TPSS run on Ti2AlN MAX phase, +2% uniaxial strain along [1-100] finished: average DOS within approximately ±0.2 eV of the Fermi level = 0.472 states/eV per atom
HSE06 run on cubic perovskite CaNbO3 finished: average DOS within approximately ±0.2 eV of the Fermi level = 0.201 states/eV per atom, shear modulus (VRH average) = 74.98 GPa, polycrystalline Young's modulus (Hill) = 199.9 GPa, c11 = 410.9 GPa, c12 = 93.22 GPa, c44 = 42.96 GPa